Computed values

magnesium zinc oxide MgZnO₂ (#65), F_O (site 3 of 4), 1 in 12; DFT-PBEsol; substitution energy 1.01 eV
Fr₃HCl₂ (#164), Rb_Fr (next to 3 Cl and 3 H), 1 in 12; DFT (LDA) (remark: doubtful: it includes the strain energy of another functional's geometry); substitution energy -0.06 eV
NbSi₃C₄ (#6), N_C (site 1 of 8), 1 in 16; DFT-HSE06 (remark: doubtful: it includes the strain energy of another functional's geometry); substitution energy -1.48 eV
TiCr2 (Fd-3m), Ta substituting for Ti, 1 in 8; DFT-HSE06; substitution energy -0.34 eV
BaCuAlSi2 (I-4m2), As substituting for Si, 1 in 10; OFR2 (remark: doubtful: it includes the strain energy of another functional's geometry); substitution energy -0.49 eV
chalcopyrite-type ZnSiP₂, Se_Si, 1 in 8; r2SCAN+rVV10; substitution energy 3.19 eV
Ba3Zn2P4 (C2/m), Ga substituting for Zn, 1 in 8; DFT-r2SCAN; substitution energy 0.30 eV
lanthanum molybdenum selenide LaMo₆Se₈ (#148), P_Se (4-fold site), 1 in 16; DFT-r2SCAN; substitution energy 1.05 eV
rubidium lithium zinc oxide RbLiZnO₂ (#12), In_Zn, 1 in 6; SG4; substitution energy 1.31 eV
strontium iridium oxide Sr₄IrO₆ (#167), Ag_Ir, 1 in 4; r2SCAN+rVV10 (remark: doubtful: it includes the strain energy of another functional's geometry); substitution energy 2.50 eV
Ti2Co3Al3 (P4mm), Zn substituting for Al (12-fold site), 1 in 12; DFT-PBEsol; substitution energy 0.35 eV
Ga₅AlP₄Sb₂ (#25), Si_Sb, 1 in 8; DFT-HSE06 (remark: doubtful: it includes the strain energy of another functional's geometry); substitution energy 0.92 eV
MgAl2O4 spinel (Fd-3m), Cu substituting for Al, 1 in 16; DFT-PBEsol; substitution energy 6.99 eV
WC-type NbN (P-6m2), Ge substituting for Nb, 1 in 18; BEEF-vdW; substitution energy 4.51 eV
In5Ga2AsSb6 (Cm), Al substituting for Ga (next to 1 As and 3 Sb), 1 in 6; DFT (LDA) (remark: doubtful: it includes the strain energy of another functional's geometry); substitution energy -0.14 eV
Sr-Sc-Pt-In compound SrScPt₂In (#119), Nb_Sc, 1 in 5; PET-OMat-S (machine-learned potential); substitution energy 1.76 eV
Ag₂ZnSiO₄ (#7), Au_Zn, 1 in 4; DFT-PBEsol; substitution energy 3.97 eV
lithium barium cadmium germanide Li₂BaCd₂Ge₂ (#166), Ga_Ge, 1 in 8; PET-OMAD-S (machine-learned potential); substitution energy 0.49 eV
Pd-In compound Pd₂In₃ (#164), Co_Pd, 1 in 12; SevenNet-0 (machine-learned potential); substitution energy 1.41 eV
scandium nickel phosphide ScNi₂P₂ (#164), Ta_Sc, 1 in 6; r2SCAN+SOC; substitution energy 1.54 eV
strontium technetium oxide SrTcO₃ (#12), Bi_Tc, 1 in 6; DFT-r2SCAN (remark: doubtful: two programs disagree under PBEsol); substitution energy 3.42 eV
Y-Rh-Pd-Sn compound Y₃RhPd₂Sn₃ (#157), Cd_Sn, 1 in 9; DFT-HSE06; substitution energy 1.10 eV
TiRuIrSn (I-4m2), Al substituting for Sn, 1 in 8; r2SCAN+SOC (remark: doubtful: it includes the strain energy of another functional's geometry); substitution energy -1.48 eV
MgPt4Zn3 (I4/mmm), Sn substituting for Zn (next to 4 Mg and 8 Pt), 1 in 15; MACE-MPA-0 (machine-learned potential); substitution energy 0.37 eV
RuCoCu2 (P4/mmm), Mn substituting for Co, 1 in 9; DFT-r2SCAN (remark: doubtful); substitution energy -0.62 eV
Lu-Mn-Al compound LuMn₄Al₈ (#12), Sn_Al (14-fold site), 1 in 16; DFT-PBEsol; substitution energy 0.57 eV
Ag₂TeS₂Se (#9), Bi_Te, 1 in 8; DFT (LDA) (remark: doubtful: it includes the strain energy of another functional's geometry); substitution energy -0.79 eV
AgHg₂BS₄ (#31), Cl_S (site 3 of 3), 1 in 16; DFT-r2SCAN; substitution energy 0.51 eV
Cd4Hg3Te7 (R3m), Mg substituting for Cd (site 3 of 4), 1 in 12; GAM (remark: doubtful: it includes the strain energy of another functional's geometry); substitution energy -0.14 eV
Sc-Cr-Pt compound Sc₂CrPt₉ (#123), Ta_Sc, 1 in 4; r2SCAN+rVV10 (remark: doubtful: it includes the strain energy of another functional's geometry); substitution energy 0.98 eV
alpha-Mg, Sn_Mg, 1 in 36; SevenNet-0 (machine-learned potential); substitution energy -0.37 eV
yttrium nitride Y₅N (#166), P_N, 1 in 4; MS-B86bl (remark: doubtful: it includes the strain energy of another functional's geometry); substitution energy 0.47 eV